First-principles data

crystal; system; method; result
tetragonal (P42/nmc) Hf₀.₅Zr₀.₅O₂ doped with 6.25 at.% Ce (cation basis); epitaxially strained to the (001) plane of the polar phase at -3% biaxial strain, in its own lowest-energy orientation, single Hf₁₅Zr₁₅Ce₂O₆₄ SQS; r²SCAN+rVV10; "average Z*_Born(Ce) 5.40 e; average Z*_Born(Hf) 5.35 e; average Z*_Born(Zr) 5.44 e; average Z*_Born(O) -2.70 e"
HfO₂:Ce (6.25 cat%) in the monoclinic P21/c phase; epitaxially strained to the (001) plane of the polar phase at +1% biaxial strain, in its own lowest-energy orientation, single Hf₃₀Ce₂O₆₄ SQS; r²SCAN+rVV10; "average Z*_Born(Ce) 5.46 e; average Z*_Born(Hf) 5.16 e; average Z*_Born(O) -2.59 e"